DFT results

| Formula | Symmetry | System | Theory | Result |
|---|---|---|---|---|
| rhombohedral ScInS2 | R-3m | temperature: 600, bands: hse06, carriers: holes, doping: 19 | phonons at Γ and the response to a field (r2SCAN) | static dielectric constant used in AMSET 69.3; effective POP energy 23 meV |
| Mo2O5 | C2/c | - | r2SCAN+U | density 5.55 g/cc; energy relative to competing phases 50 meV atom⁻¹ |